DFT results

[PET-OMat-S (machine-learned potential)] ScZrCoSi2 [C2/m]: bulk modulus = 138 GPa
[PET-OMat-S (machine-learned potential)] tetragonal ordered TaNi₆Al₀.₅Ga₀.₅ [I4/mmm]: shear modulus (Hill average) = 100.7 GPa, Young's modulus (Hill average) = 259.3 GPa, elastic constant C11 = 350.3 GPa, elastic constant C12 = 109.7 GPa, elastic constant C13 = 156.9 GPa, elastic constant C33 = 286.9 GPa
[LDA] TiAuF6 [Fm-3m] (remark: doubtful: it includes the strain energy of another functional's geometry): formation energy = -2.48 eV per atom
[PET-OMat-S (machine-learned potential)] tetragonal MgSc₂Co [P4/mmm]: lowest optical phonon at the zone centre (negative if imaginary) = 128.5 cm⁻¹
[PBEsol] monoclinic Ti₄VSe₈ [C2/m]: density of states within about 0.4 eV of the Fermi level = 0.598 states/eV per atom, spin polarisation near the Fermi level = 14.26 %, largest spin moment on one atom = 1.624 μB
[HSE06] monoclinic SrMg₂NiF₈ [P2/m], moments aligned ↑↑↓: net magnetic moment = 0.06 μB per atom
[r2SCAN+D3(BJ)] monoclinic SnPt₄Te₁₀ [C2/m], under 3 GPa: volume = 24.8 Å³ per atom
[HSE06] tetragonal Pd₂CuIn [P4/mmm]: density of states within about 0.2 eV of the Fermi level = 0.169 states/eV per atom, mean Fermi velocity = 8.797 10⁵ m/s, shear modulus (Hill average) = 55.11 GPa, Young's modulus (Hill average) = 146.2 GPa, elastic constant C11 = 190.4 GPa, elastic constant C12 = 109.1 GPa
[HSE06] monoclinic B₇N₂P₂As₃ [Cm]: formation energy = -0.11 eV per atom
[HSE06] MgCl2 [Fm-3m]: calculated band gap = 4.60 eV [experiment: MgCl2 (R-3m): band gap = 9.2 eV]
[MACE-MPA-0 (machine-learned potential)] hexagonal Y₂CuAgO₄ [P-6m2]: shear modulus (Hill average) = 32.85 GPa, Young's modulus (Hill average) = 89.29 GPa, elastic constant C11 = 159.9 GPa, elastic constant C12 = 57.32 GPa, elastic constant C13 = 72.85 GPa, elastic constant C33 = 250.9 GPa
[r2SCAN] tetragonal Ta₅Fe [P4/mmm]: bulk modulus = 201 GPa
[SevenNet-l3i5 (machine-learned potential)] tetragonal Nb₅Ta₄Co [P4/mmm]: volume = 17.6 Å³ per atom
[LDA] orthorhombic LiGeN [Pnma] (remark: doubtful): mean electron effective mass = 1.51 electron masses
[MACE-MPA-0 (machine-learned potential)] Fe4PtPd2Ni3 [P4mm]: volume = 13.0 Å³ per atom
[PBEsol] tetragonal ordered Sr₀.₅Ca₀.₅CuO₂ [I4/mmm]: volume = 12.3 Å³ per atom
[r2SCAN] trigonal Nb₂CN [P-3m1], (10-10) in-plane biaxial strain of +1.5%: calculated band gap = 0.00 eV
[r2SCAN] rhombohedral Zr₃TaMn₈ [R3m], spin-unpolarized: density of states within about 0.4 eV of the Fermi level = 1.353 states/eV per atom
[PBEsol] monoclinic MnFe₂SiGe [Pm]: formation energy = -0.25 eV per atom
[PBEsol] tetragonal MgAu₂SiSe₄ [I-42m]: lowest optical phonon at the zone centre (negative if imaginary) = -29.51 cm⁻¹
[HSE06] Sr3TiFe2O9 [P4/mmm], +1.6% uniaxial strain along [110]: calculated band gap = 0.00 eV
[r2SCAN] Au4AlGa [Pmc21]: lattice constant a = 3.271 Å, lattice constant b = 9.025 Å, lattice constant c = 6.892 Å, density = 14.44 g/cm³, mean distance to the nearest neighbour = 2.608 Å
[PBEsol] Sc5Ag4Zn [P4/mmm], -4.5% uniaxial strain along [110] (remark: doubtful): energy relative to the unstrained cell = 11.18 meV/atom
[HSE06] rhombohedral TlCu₂InCl₆ [R-3], -1.5% [11-20] uniaxial strain: lattice constant c = 22.00 Å, density = 3.836 g/cm³, mean distance to the nearest neighbour = 2.383 Å, shortest distance from Cl to its first shell of neighbours = 2.252 Å, longest distance from Cl to its first shell of neighbours = 2.263 Å, mean transverse strain = 0.754 %